adsorption system of SiBr$_4$ on hydroxylated ZrO$_2$($\bar{1}$11) (monoclinic phase), 4.5 bridging OH nm^-2 (molecularly adsorbed at 0.75 per nm²) was studied in r²SCAN+rVV10 (remark: partly dissociated, with a bond stretched by over 18%; a bond of the surface opens), where its minimum Br-Zr distance between adsorbate Br and surface Zr equals 2.85 Å, its minimum Si-O distance between adsorbate Si and surface O equals 1.73 Å, its d$_{min}$(H···Br) for O-H···Br hydrogen bonds donated by the surface equals 2.14 Å and its largest Br-Si bond length change, adsorbed minus free molecule equals 0.454 Å.